interstitial H atom near the interface of a Si2N2O layer on Si(001), 0.4 Å from interface 2 in a-Si2N2O, bonded to 1 N for q = +1 and to 1 N for q = -1 by r2SCAN (remark: one site in one model; the H stays a proton, with its electrons on the stack's own atoms; the same calculation in HSE06 missed its lab check) -> effective correlation energy U (charge 0) -0.76 eV
Al2O3 (amorphous, 7.2 surface OH per nm²), O atom (in H2O; bonded to 2 H, and to Al of the surface; donating 2 H bonds to O) of reacted OH (turned into H2O (with H from the slab, on Al)), surface concentration Γ = 0.90 nm⁻² by HSE06 ΔSCF on r²SCAN+rVV10 geometries (remark: its lab check passed, but had no case like this; one small patch, and a learned potential made the glass; the surface is metastable, as it has a lower form; other products may be lower) -> core-level O 1s binding energy (from the vacuum level of the adsorbate-free surface, calibrated to one measured line) 538.00 eV, core-level O 1s binding-energy shift (relative to the substrate's own line) 2.01 eV
MoF6/hydroxylated β-Ga2O3(010) with terminal and bridging OH coverages of 5.8 and 5.8 nm⁻² respectively, not dissociated, surface concentration 0.73E14 cm-2 by r²SCAN+rVV10 (remark: at best metastable, as a reacted form is lower in r2SCAN+rVV10; a bond of the surface opens) -> shortest bond from adsorbate F to surface Ga 2.01 Å, shortest bond from adsorbate Mo to surface O 1.81 Å, largest change in Mo-F bond length on adsorption 0.269 Å
bare Co(0001) surface, surface Co atom (bonded to 9 Co, and to F of the adsorbate; level with the adsorbate-free surface's top heavy atom; one of 6 alike) beside the adsorbed product of the step WF5* → WF4* + F* (earlier: WF6 dissociates at its bond to F), surface concentration Γ = 1.19 nm⁻² by r²SCAN+rVV10 (remark: the product may have lower forms) -> shortest bond length Co-Co 2.39 Å, longest bond length Co-Co 2.59 Å, bond length Co-F (to the adsorbate) 2.01 Å
lone Mn adatom at a square-microfaceted A step on Ir(111) by r²SCAN+rVV10 -> energy at the step's foot relative to the terrace -1.155 eV
reactant complex of the gas-phase addition MoO2(acac)2 + N2H4 → MoO(NH2NH)(acac)2(OH), singlet; acac: acetylacetonate by ωB97X-D3(BJ) -> entropy at 298 K and 1 bar relative to the separated reactants -154.3 J/(mol K), total Hirshfeld charge on the first reactant's atoms 0.04 e
InSb (F-43m) with Hg on 3.12% of the In sites (4.5×10²⁰ cm⁻³), periodic array of neutral dopants, at the undoped r2SCAN+rVV10 lattice, no spin-orbit coupling by HSE06 on r²SCAN geometries (remark: not checked against measurements) -> number of free holes per dopant 1, calculated band gap of the undoped host 0.317 eV
Si vacancy decorated with 2 H atoms near the interface of HfO2 on Si(001), 3.1 Å deep in Si, interface 1, top HfO2/Si(001) interface by HSE06 (remark: one site in one model; includes a wider rearrangement of the stack; its rebonding leaves an atom further out short of a bond; the passivant doesn't stay bonded at the defect; its depth differs with its charge; not checked against measurements) -> binding energy (positive if bound) relative to 2 free H atoms (charge +2 before and after) 3.81 eV, binding energy (positive if bound) relative to 2 free H atoms (Fermi level at the VBM of Si) 5.43 eV
the aqueous cleavage of the Si-O bond of Si(OH)3-OSO2OH (a cluster model of SiO2 in sulfuric acid) by HO2⁻ (keeping its O-O bond), 3 further explicit waters, etchant at 1 mol/L, associative path by r²SCAN-D4/SMD//B3LYP-D4 (remark: this method missed its lab check) -> Gibbs energy of the product complex relative to the separated reactants (25 °C) -125.4 kJ/mol
ZrC (space group Fm-3m), Co migration by the vacancy mechanism, on C's site, paired with a vacancy of C by HSE06 on r²SCAN geometries (remark: a hybrid on so coarse a k-mesh is unreliable in a metal) -> magnetic moment of Co (at the transition state) 1.48 μB
β-Si3N4(0001) with 6.0 NH2 and 6.0 NH per nm², reaction N-H* + Si3H8 → N-SiH2(SiH3)* + SiH4 (first ligand exchange), 1.50 nm² cell by HSE06-D3(BJ)//r²SCAN+rVV10 with a ωB97M-V cluster correction (remark: r2SCAN+rVV10 missed its lab check on barriers; a higher saddle may lie on the way; the saddle covers only part of the step) -> activation barrier (from the adsorbed state) 1.23 eV, transition-state energy (relative to the separated reactants) 0.65 eV, reverse barrier (from the adsorbed products) 1.78 eV, overall barrier (largest rise from any state to a later one, desorption included) 1.23 eV
a-InGaZnO (In:Ga:Zn = 3:2:1), O atom (bonded to 2 In and 1 Ga; 3.71 Å from the defect) at an O vacancy holding one H (charge +1; as H on metal; the missing O was bonded to 2 In, 1 Ga and 1 Zn; nearest metals Ga at 1.8 Å, Zn at 2.1 Å, In at 2.2 Å, In at 2.5 Å and In at 3.4 Å) by HSE06 on r²SCAN geometries (remark: such values missed their lab check; a learned potential made the glass) -> quadrupole coupling C_Q of ¹⁷O 4.70 MHz
Fe ad-cluster of 6 atoms on Cu(111), lowest-energy geometry found, no chemical reaction with the support by RPBE (remark: the same calculation in r2SCAN+rVV10 missed its lab check) -> binding energy per atom against isolated adatoms (positive if bound) 0.83 eV, energy to detach one atom as an isolated adatom 0.98 eV, energy per atom relative to the bulk metal 1.08 eV, binding energy per atom against free atoms (positive if bound) 3.19 eV, energy to split into adsorbed clusters of 4 and 2 atoms 1.47 eV, energy to split into adsorbed clusters of 3 and 3 atoms 1.27 eV
Ti substituting for Cu at the coincidence interface of Al-terminated θ-CuAl2(001) with two sheets of graphene, one solute atom per 1.08 nm², matched at 3:20 surface cells, rotated by 15°, graphene strained by 3.5% and -0.4% by rev-vdW-DF2 (remark: the same calculation in r2SCAN missed its lab check; an idealized interface, with no sites tried inside the graphene; may depend strongly on the coverage) -> Rice-Wang change in the work of separation per solute atom (negative if embrittling) (solute on the CuAl2 fracture surface) -0.10 eV
lone Al adatom at a square-microfaceted A step on Pd(111) by RPBE (remark: the adatom is metastable, as it's lower once it enters or rearranges the surface; the slab's magnetism may be an artefact) -> energy at the step's foot relative to the terrace -1.009 eV
SiO2 (amorphous, 4.1 surface OH per nm²), surface O atom (bonded to Si, and to Nb of the adsorbate; level with the adsorbate-free surface's top heavy atom; one of 2 alike) beside the adsorbed product of the step O-H* + O-NbCl4* → (O)2NbCl3* + HCl (earlier: NbCl5 binds at O-H and loses Cl as HCl), surface concentration Γ = 0.69 nm⁻² by r²SCAN ΔSCF on r²SCAN+rVV10 geometries (remark: its lab check passed, but had no case like this; one small patch, and a learned potential made the glass; the surface is metastable, as it has a lower form; the product may have lower forms) -> core-level O 1s binding energy (from the vacuum level of the adsorbate-free surface, calibrated to one measured line) 537.52 eV, core-level O 1s binding-energy shift (relative to the substrate's own line) -0.69 eV, initial-state part of the O 1s shift (relative to the substrate's own line) 0.23 eV, final-state (screening) part of the O 1s shift (relative to the substrate's own line) -0.92 eV
ZnInGaO4 (space group R3m), Pb on Ga's site, ordered model, charge +1 by r2SCAN -> distance from Pb to O (the 4 nearest O) 2.09 Å, stretching force constant between Pb and O (the 4 nearest O) 11.5 eV/Å², distance from Pb to O (the 5th nearest O) 2.10 Å, stretching force constant between Pb and O (the 5th nearest O) 11.3 eV/Å²
ruthenium (Ru) (space group P63/mmc), freestanding 1.17 nm thick membrane with (10-10) surface orientation, made, ordered chlorine adlayer of 8.7 atoms per nm² on top of a slab of 10 atomic layers, each face cut at a plane of ruthenium 0.78 Å above the next plane by r2SCAN (remark: magnetic here, unlike the bulk, perhaps spuriously; functionals differ widely on its moments) -> density of states at the Fermi level (per atom of the conductor) 0.978 states/(eV atom)
the reaction SiI2N(CH3)2* → N(CH3)2* + SiI2* on Mo/Si-terminated tetragonal MoSi2(110) by rev-vdW-DF2 (remark: not checked against measurements; an adsorbate has partly split) -> reaction energy (each species adsorbed separately) 0.42 eV
B1 magnesium oxide, Mg-site Re, q = +2, 2S = 3, no scattering by free electrons or holes by PBEsol (partly with r²SCAN force constants) + T-matrix and Boltzmann transport (remark: the same calculation in r2SCAN missed its lab check on dopants that give free carriers; the defect's scattering is probably a little low; leaves out scattering by the defect's spin or reorientation) -> lattice thermal conductivity at 300 K (1e17 defects/cm³) 54.2 W/(m K), lattice thermal conductivity at 300 K (1e18 defects/cm³) 53.8 W/(m K), lattice thermal conductivity at 300 K (1e19 defects/cm³) 50.6 W/(m K), lattice thermal conductivity at 300 K (1e20 defects/cm³) 35.7 W/(m K), lattice thermal conductivity at 300 K (1e21 defects/cm³) 13.1 W/(m K)
HfO2(-111) (monoclinic, hydroxylated, terminal OH 2.3/nm², bridging OH 2.3/nm²), band of the bend of OH bonded to Hf (one mode per cell) at the reacting site before the step O-H* + SiH3(NSi2H6) → O-SiH3* + disilazane, cell covering 1.3 square nanometres by rev-vdW-DF2 (remark: such values missed their lab check in r2SCAN+rVV10) -> harmonic wavenumber 682 cm-1
amorphous In-Ga-Zn oxide (In:Ga:Zn = 2:3:1), O atom (bonded to 2 In, 1 Ga and 1 Zn; 3.13 Å from the defect) at an O vacancy (charge 0; the missing O was bonded to 3 In and 1 Ga; nearest metals In at 1.7 Å, In at 2.3 Å, Ga at 2.5 Å, Ga at 2.8 Å and In at 2.8 Å) by HSE06 on r²SCAN geometries (remark: such values missed their lab check; a learned potential made the glass) -> quadrupole coupling C_Q of ¹⁷O -3.67 MHz
rhombohedral lithium niobate (space group R3c), Nb-site vanadium by G₀W₀@r²SCAN + r²SCAN relaxation energies (remark: less sure for a partly filled d or f shell; a charge may not be stable; the host's gap is unsure; not converged with the cell's size; not checked against measurements) -> transition level above valence band (0/-1) 3.56 eV
AbbA BccB-to-AbbA CaaC sliding path of the Te-In-In-Se-Se-In-In-Te (bottom to top) In2SeTe bilayer of GaSe-type layers, stacking listed bottom to top, anions in uppercase by r²SCAN+rVV10 (remark: not checked against measurements) -> energy of a shear domain wall (Frenkel-Kontorova model) 0.727 eV/nm, energy of a tensile domain wall (Frenkel-Kontorova model) 1.209 eV/nm, width of a tensile domain wall (Frenkel-Kontorova model) 5.39 nm